Simulation summary

We ran r2SCAN+rVV10 on the ligand transfer F* + AlH(CH3)2 → H* + AlF(CH3)2, which hands H to a top Li atom (originally bonded to 5 F) on (100) facet of LiF (1.18 nm^2 surface supercell) (remark: not checked against measurements) and found that its adsorption energy of the reactant in the initial state, negative when bound is -1.36 eV.
We ran ωB97M-V//r2SCAN+rVV10 on the reaction O-H* + Sn(NMe2)4 → O-Sn(NMe2)3* + HNMe2 (first ligand exchange) on hydroxylated monoclinic HfO2(-111) with 2.3 singly coordinated (terminal) OH, 2.3 bridging OH and 2.3 H2O per nm² (periodic surface cell, 1.31 nm²) (remark: not checked against measurements) and found that its ΔE_ads before reaction (negative if bound) is -1.23 eV, its energy change on going from the separated reactants to the separated products is -0.11 eV, its best-site reaction energy including product desorption, from separated reactants to separated products (best of the sites found) is -1.98 eV, its ΔE_rxn from the separated reactants to the adsorbed products, prior to desorption is -1.21 eV and its desorption energy of the gaseous product is 1.10 eV.
We ran rev-vdW-DF2//r2SCAN+rVV10 on the etch step (*O)SiF3 + Cl(g) → *O• + SiClF3(g) (Cl• breaking the last Si-O back bond, from the Si side; once the site has reacted with 1 HF) on amorphous-phase SiO2, θ(F) = 4.1 nm⁻² (one Si at the site coordinated before the step to F at 1.56, 1.56 and 1.57 Å and O at 1.60 Å, 1.45 nm² simulation cell) (remark: not checked against measurements; one patch of a glass that a learned potential made; one site of one small amorphous model; the surface is metastable, as it has a lower form; without the halogen atom's spin-orbit coupling) and found that its adsorption energy of the reactant in the initial state, negative when bound is -0.23 eV, its energy change of reaction, separated reactants to products after desorption is 1.14 eV and its ΔE_rxn (separated reactants → adsorbed products, before desorption) is 0.70 eV.
When the etch step (*O)2Si(OH)2 + H2O(g) → (*O)Si(OH)3 + *OH (H2O breaking the Si-O back bond; once the site has reacted with 1 H2O) on amorphous Si2N2O surface bearing 1.7 NH2 groups, 3.4 OH groups and 3.4 NH groups per square nanometer (at the silicon atom originally bound to oxygen at 1.60, 1.63, 1.63 and 1.63 Å, with the 1.60 Å bond being cleaved, 1.18 nm² slab model) is calculated with HSE06-D3(BJ)//r2SCAN+rVV10 (remark: not checked against measurements; one patch of a glass that a learned potential made; one site of one small amorphous model; the surface is metastable, as it has a lower form), the energy of adsorption before reaction (negative = favourable) is -0.75 eV and the reaction energy at the most favourable site found (product relative to separated reactants) is -0.96 eV.
We ran RPBE//r2SCAN+rVV10 on the reaction SiF4(g) → SiF3* + F* (dissociative adsorption; SiF3 goes to the Si atom and F to the C atom) at an atom of a step's edge and the lower terrace's nearest (bare Si and bare C) on otherwise hydrogen-terminated 4H-SiC(000-1) surface with steps one bilayer high (periodic surface cell, 2.62 nm²) (remark: not checked against measurements) and found that its ΔE_ads before reaction (negative if bound) is 0.11 eV, its energy of the product relative to the separated reactants is 0.04 eV and its reaction energy relative to the separated reactants, product at the best site found is -1.49 eV.
We ran rev-vdW-DF2//r2SCAN+rVV10 on the ligand transfer O* + SOCl2 → O-SOCl* + Cl*, which hands Cl to a top Sc atom (originally bonded to 5 O) on (111)-oriented bixbyite Sc2O3 with a clean surface (1.67 nm^2 surface supercell) (remark: not checked against measurements) and found that its adsorption energy of the reactant in the initial state, negative when bound is -0.87 eV.
We ran rev-vdW-DF2//r2SCAN+rVV10 on the reaction Si(SiH3)4(g) → Si(SiH3)3* + SiH3* (dissociative adsorption) at two bonded surface atoms (bare Ge and bare Ge) on otherwise H-passivated Ge(110) surface (periodic surface cell, 1.36 nm²) (remark: not checked against measurements) and found that its ΔE_ads before reaction (negative if bound) is -0.51 eV and its energy of the product relative to the separated reactants is -1.42 eV.
When the etch step (*Ge)(*Si)(*SiH)Ge(OH) + H2O(g) → (*Si)(*SiH)Ge(OH)2 + *GeH (H2O breaking the Ge-Ge back bond) on (2×1)-reconstructed Si0.5Ge0.5(100) surface with each dimer atom terminated by one hydrogen atom (reacting Ge with initial Ge–O 1.81 Å, Ge–Si 2.40 and 2.47 Å and Ge–Ge 2.45 Å, 2.45 Å bond cleaved, 1.22 nm² supercell) is calculated with HSE06-D3(BJ)//r2SCAN+rVV10 (remark: not checked against measurements; one random arrangement of the alloy), the energy of adsorption before reaction (negative = favourable) is -0.46 eV and the E(product) − E(separated reactants) is 0.68 eV.
When the etch step CHF3(g) → CHF2 (on 1 Al and 1 O) + F (on 1 Al) (CHF3 breaking its C-F bond) on clean alpha-Al2O3 (1-102) (supercell cross-section 1.22 nm²) is calculated with HSE06-D3(BJ)//r2SCAN+rVV10 (remark: not checked against measurements), the energy of adsorption before reaction (negative = favourable) is -0.65 eV and the E(product) − E(separated reactants) is -1.65 eV.
We ran RPBE//r2SCAN+rVV10 on the reaction AlMe3 → AlMe2* + Me* (dissociative adsorption) on (110) face of tungsten with 0.5 monolayer of atomic oxygen in a (2×1) superstructure on threefold-coordinated hollow sites (periodic surface cell, 1.13 nm²) (remark: not checked against measurements; a more strongly bound state lies off this path) and found that its ΔE_ads before reaction (negative if bound) is 0.18 eV.
When the etch step PF3(g) → F (on 1 Ga) + PF2 (on 1 P) (PF3 breaking its P-F bond) on clean GaP(110) surface (1.25 nm^2 surface supercell) is calculated with rev-vdW-DF2//r2SCAN+rVV10 (remark: not checked against measurements), the adsorption energy of the reactant in the initial state, negative when bound is -0.35 eV and the E(product) − E(separated reactants) is -0.29 eV.
We ran HSE06-D3(BJ)//r2SCAN+rVV10 with a ωB97M-V cluster correction on the reaction Si-H* + Al(iBu)3 → Si-Al(iBu)2* + isobutane (ligand exchange on a hydrogen-ended surface) on Si(100)-(2×1):H (one H per dimer atom) (slab area 1.18 nm² per cell) (remark: not checked against measurements) and found that its pre-reaction adsorption energy (negative = energetically favorable) is -0.98 eV, its final-state energy with the by-product desorbed, referenced to the isolated reactants is -0.99 eV, its energy of the adsorbed products relative to the separated reactants, prior to desorption is -1.32 eV and its desorption energy of the gas-phase product is 0.32 eV.
We ran rev-vdW-DF2//r2SCAN+rVV10 on the reaction AlCl3(g) + H* → AlCl2* + HCl(g) (exchange with a surface group; the molecule's Cl atom bonds to the surface group's H atom, and the rest of the molecule stays on the surface) at a surface N atom on H-covered GaN(000-1) (H on three top atoms in four, 1.05 nm² cell) (remark: not checked against measurements) and found that its ΔE_ads before reaction (negative if bound) is -3.25 eV and its energy change on going from the separated reactants to the separated products is -0.47 eV.
When the ligand transfer F* + Zn(CH3)2 → CH3* + ZnF(CH3), which hands CH3 to a top Zn atom (originally bonded to 5 F) on (110) facet of ZnF2 (1.65 nm^2 surface supercell) is calculated with ωB97M-V//r2SCAN+rVV10 (remark: not checked against measurements), the adsorption energy of the reactant in the initial state, negative when bound is -0.75 eV, the energy change of reaction, separated reactants to products after desorption is 1.21 eV, the ΔE_rxn (separated reactants → adsorbed products, before desorption) is -0.69 eV, the product desorption energy is 1.90 eV and the reaction energy ΔE = E(separated products) − E(separated reactants), lowest-energy surface structure found is 1.00 eV.
When the reaction GaCl3(g) → GaCl2* + Cl* (dissociative adsorption; GaCl2 goes to the Ga atom and Cl to the As atom) at two top atoms that face each other across a trough (bare Ga and bare As) on bare GaAs(110) surface (periodic surface cell, 1.35 nm²) is calculated with r2SCAN+rVV10 (remark: not checked against measurements), the ΔE_ads before reaction (negative if bound) is -2.27 eV and the energy of the product relative to the separated reactants is -0.58 eV.
When the etch step CF4(g) → CF2 (on 1 N) + 2 F (each on 1 Si), with the surface's Si-N formed (CF4 breaking its C-F bond) on unmodified β-Si3N4(0001) surface (1.50 nm^2 surface supercell) is calculated with HSE06-D3(BJ)//r2SCAN+rVV10 (remark: not checked against measurements; the surface is metastable, as it has a lower form), the adsorption energy of the reactant in the initial state, negative when bound is -0.27 eV and the E(product) − E(separated reactants) is -4.67 eV.
We ran rev-vdW-DF2//r2SCAN+rVV10 on the reaction CH3(g) + H* → CH4(g) (abstraction by a radical) at a surface C atom on H-covered diamond(110) (1.07 nm² cell) (remark: not checked against measurements) and found that its ΔE_ads before reaction (negative if bound) is -0.15 eV, its energy change on going from the separated reactants to the separated products is -0.55 eV, its ΔE_rxn from the separated reactants to the adsorbed products, prior to desorption is -0.70 eV and its desorption energy of the gaseous product is 0.15 eV.
We ran ωB97M-V//r2SCAN+rVV10 on the reaction H2(g) + CH3* → H* + CH4(g) (exchange with a surface group; the molecule's H atom bonds to the surface group's C atom, and the rest of the molecule stays on the surface) at a surface In atom on otherwise clean InP(111)A-2×2 (H on an adjacent P, 1.80 nm² surface cell) (remark: not checked against measurements) and found that its ΔE_ads before reaction (negative if bound) is -0.09 eV, its energy change on going from the separated reactants to the separated products is -0.44 eV, its ΔE_rxn from the separated reactants to the adsorbed products, prior to desorption is -0.64 eV and its desorption energy of the gaseous product is 0.20 eV.
We ran RPBE//r2SCAN+rVV10 on the reaction O-H* + TiF4 → O-TiF3* + HF (first ligand exchange) on anatase TiO2(001) surface hydroxylated with 4.7 singly coordinated (terminal) OH per nm² (periodic surface cell, 1.28 nm²) (remark: not checked against measurements) and found that its ΔE_ads before reaction (negative if bound) is 0.13 eV, its energy change on going from the separated reactants to the separated products is 0.38 eV, its best-site reaction energy including product desorption, from separated reactants to separated products (best of the sites found) is 0.35 eV, its ΔE_rxn from the separated reactants to the adsorbed products, prior to desorption is 0.15 eV and its desorption energy of the gaseous product is 0.23 eV.
We ran ωB97M-V//r2SCAN+rVV10 on the ligand transfer O* + SiF4 → O-SiF3* + F*, which hands F to a top Mg atom (originally bonded to 5 O) on clean MgO(100) surface (1.41 nm^2 surface supercell) (remark: not checked against measurements) and found that its adsorption energy of the reactant in the initial state, negative when bound is -1.88 eV.
When the ligand transfer F* + SiCl4 → Cl* + SiFCl3, which hands Cl to a top Al atom (originally bonded to 5 F; already with 1 Cl in place of as many F) on fivefold-coordinated site on the α-AlF3 (01-12) surface (1.92 nm^2 surface supercell) is calculated with RPBE//r2SCAN+rVV10 (remark: not checked against measurements), the adsorption energy of the reactant in the initial state, negative when bound is 0.39 eV.
When the etch step *Al + *NH2 + HBr(g) → *Al-Br + NH3(g) (HBr turning NH2 into NH3; once the site has reacted with 2 HBr) on bare AlN(10-10) (0.93 nm² cell) is calculated with RPBE//r2SCAN+rVV10 (remark: not checked against measurements), the energy of adsorption before reaction (negative = favourable) is -0.35 eV and the ΣE(isolated products) − ΣE(isolated reactants) is 0.85 eV.
We ran r2SCAN+rVV10 on the etch step *Ga + *OH + HCl(g) → *Ga-Cl + H2O(g) (HCl turning OH into H2O; once the site has reacted with 1 HCl) on uncovered (010) surface of beta-phase Ga2O3 (supercell cross-section 1.37 nm²) (remark: not checked against measurements; the surface is metastable, as it has a lower form) and found that its energy of adsorption before reaction (negative = favourable) is -0.34 eV, its ΣE(isolated products) − ΣE(isolated reactants) is 0.02 eV and its ΔE (separated reactants → adsorbed products) is -1.42 eV.
We ran RPBE//r2SCAN+rVV10 on the reaction NH3(g) → NH2* + H* (dissociative adsorption; NH2 goes to the In atom and H to the As atom) at two bonded surface atoms (bare In and bare As) on bare InAs(110) surface (periodic surface cell, 1.57 nm²) (remark: not checked against measurements) and found that its ΔE_ads before reaction (negative if bound) is -0.62 eV and its energy of the product relative to the separated reactants is 1.00 eV.